Zn5S2Se2Te [I-4m2] by PBE => lowest optical phonon frequency at Γ (imaginary shown as negative) 37.01 cm^-1
Ta2CSe [Imm2] by PBEsol => B_0 230 GPa
W2SeTe3 [P3m1], I replacing Te (site 3 of 3), 1 in 12 by LDA => theoretical largest eigenvalue gap in the neighborhood of the Fermi level 0.456 eV, theoretical highest occupied to lowest unoccupied eigenvalue gap 0.000 eV
BaSrZrMnO6 [Pmmm] by HSE06 (remark: not the ground state) => maximum atom-resolved spin moment 2.670 Bohr magnetons
V2SiN2S2 [P-6m2], C replacing N (3-fold site), under -2.4% of biaxial strain in the (0001) plane (on the ordered crystal's own axes), 1 in 8 by PBE => substitutional energy 1.38 eV
1T-PtTe2, (11-20) facet, 4.1 Å film by PET-MAD-S 1.6 (machine-learned potential) => surface energy 0.58 J m⁻²
Ga4As3P [P-43m], Si replacing P, 1 in 4 by PBEsol => unit cell dimension a 5.613 angstrom, average distance from the dopant site to its 4 nearest neighbors 2.384 angstrom, change in average atomic volume 0.476 %
GeSi5 [C2/m], As replacing Si (site 4 of 5), 10% As by LDA => theoretical highest occupied to lowest unoccupied eigenvalue gap 0.000 eV
Ga4P3As [P3m1], Ge replacing As, 1 in 4 by PBE (remark: doubtful: the moment doesn't fit the electron count, so bands are partly filled on this k-mesh) => total spin magnetic moment of the cell 0.556 Bohr magnetons, maximum atom-resolved spin moment 0.103 Bohr magnetons
ZrHfO4 [Cmmm], Bi replacing Zr, 1 in 4 by PBEsol (remark: doubtful) => total spin magnetic moment of the cell 0.499 Bohr magnetons, maximum atom-resolved spin moment 0.101 Bohr magnetons
cubic BN, (110) facet, 7.7 Å film by MS2 (remark: doubtful: it includes the strain energy of another functional's geometry) => surface energy 3.07 J m⁻²
Au [Fm-3m] by LDA (VWN) => density of states within about 0.2 eV of the Fermi energy 0.292 states/eV per atom, Fermi velocity averaged over the Fermi surface 13.20 10⁵ m/s
NbTaY6O14 [C2/m] by PBE (remark: doubtful) => conduction-band effective mass 2.50 m_0
TiGeSb [P4/nmm], (100) facet, 5.5 Å film by PBEsol => density of states within about 0.2 eV of the Fermi energy 0.913 states/eV per atom
PdPtSi [P-62m], (10-10) facet, 11.2 Å film by PBE => surface energy 1.52 J m⁻²
Al2PAs [R3m] by PBEsol => conduction-band effective mass 0.31 m_0
AlIn2As3 [P3m1], (11-20) facet, 8.5 Å film by revPBE => VBM depth below vacuum 5.00 eV
ZrHf3Si4Se4 [I4mm] by PBE (remark: doubtful: it includes the strain energy of another functional's geometry) => ΔE_f -1.05 eV per atom
HfReSi [P-62m], (10-10) surface, 12.0 Å film by PBEsol => density of states within about 0.2 eV of the Fermi energy 0.492 states/eV per atom
NbTaLi2O6 [R3], neutral Ta vacancy defect, 40-atom cell, from the pure elements by MACE-MPA-0 (machine-learned potential) => ΔE_f 17.28 eV
InSc3N4 [R-3m], (11-20) facet, 8.1 Å film by PBE => VBM depth below vacuum 3.72 eV
Si2CGe [R3m], (11-20) facet, 5.0 Å film by revPBE (remark: doubtful) => density of states within about 0.2 eV of the Fermi energy 0.319 states/eV per atom
CoSc3C4 [Immm], (010) facet, 8.6 Å film by PBEsol => average distance from each atom to its closest neighbor 1.808 angstrom, height difference between the highest and lowest nuclei in the film 7.538 angstrom, separation of the closest pair of atoms 1.345 angstrom
Ag3KSe2 [C2/m], neutral Ag vacancy defect (next to 7 Ag and 3 Se), 36-atom cell, from the pure elements by vdW-DF-C09 (remark: doubtful: it includes the strain energy of another functional's geometry) => ΔE_f 0.99 eV
B2 FeCo, (110) facet, 5.9 Å film by PBEsol => average distance from each atom to its closest neighbor 2.399 angstrom, height difference between the highest and lowest nuclei in the film 4.009 angstrom, separation of the closest pair of atoms 2.364 angstrom
Si4SnGe3 [Pm-3m] by PET-OMAD-S (machine-learned potential) => B_0 83 GPa
Ti2HfN3 [P-3m1], Sn replacing Ti, 1 in 8 by MS2 (remark: doubtful: it includes the strain energy of another functional's geometry) => substitutional energy 6.51 eV
Ga2AlBi3 [I-4m2], (100) surface, 4.5 Å film by PBE => electron affinity (EA) 3.76 eV
Si3Ge2C7 [Cm] by PET-MAD-S 1.6 (machine-learned potential) => frequency of the highest optical mode at Γ in the computed cell 1524 cm^-1
rock salt NbC, (001) facet, 8.9 Å film by PBE => density of states within about 0.2 eV of the Fermi energy 0.389 states/eV per atom
Ga2CaAs2 [R-3m], (11-20) facet, 8.1 Å film by HSE06 => electron affinity (EA) 3.19 eV
BiSb3Se3Te3, neutral Se vacancy defect (next to 1 Bi and 5 Sb) in a sheet, 20-atom cell by PBEsol+D3(BJ) (remark: doubtful) => electron affinity (EA) 4.16 eV